First-principles data

* tetragonal MgGeAs2(001) on a tetragonal AgAlS2(101) substrate: r²SCAN+rVV10 with HSE06 band edges valence band discontinuity ΔEv (positive if higher in MgGeAs2) 1.48 eV, conduction band discontinuity ΔEc (positive if higher in MgGeAs2) -0.20 eV
* orthorhombic CuSbS2(001) with a tetragonal VNi3(101) overlayer: r²SCAN+rVV10 (remark: this method failed a lab check: work of separation) work of interfacial separation 3.12 J/m2